Calculated properties

crystal; symmetry; system; theory; remark; result
amorphous In-Ga-Zn oxide (In:Ga:Zn = 1:4:1); -; "Zn atom (bonded to 5 O; 3.93 Å from the defect) at interstitial H (charge +1; as a hydroxyl; nearest metals Zn at 2.5 Å, Ga at 2.5 Å, Ga at 2.6 Å, Zn at 2.6 Å and Ga at 2.7 Å)"; LAK on r2SCAN geometries; "such values missed their lab check; a learned potential made the glass"; ⁶⁷Zn C_Q -28.2 MHz
alpha-quartz SiO2; P3221; C on Si's site next to a vacancy of O, net spin 0 μB at charge +2 and 1 μB at charge +1, in a metastable form at charge +1; hybrid DFT (HSE06); "one charge is never the lowest (negative U); an unsure charge correction; other motions may carry the capture; such barriers missed their lab check, and real ones can be far lower"; ΔEb for e⁻ capture (Marcus), initial charge state +2 0.11 eV